DFT results

According to HSE06 on r2SCAN geometries, the Si primary knock-on atom (PKA) in Si₃N₄ (trisilicon tetranitride) (β-Si₃N₄ lattice, 182 atoms, T = 0 K, one run, 35.7 eV primary knock-on atom with 4 bonds to N, launched along [0.23 0.03 -0.26 1] at 60° to the vector to a bonded neighbour, aimed to miss the N atom 3.4 Å ahead by 1.2 Å) (remark: not checked against measurements; run without spin, though a magnetic state lies lower) has an energy stored in the relaxed damage of 15.72 eV.
At the RPBE//rev-vdW-DF2 level, CCC(ads) → C2(ads) + C(ads) on Rh(211) (remark: not checked against measurements) shows a reaction energy (each species adsorbed separately) of -0.92 eV.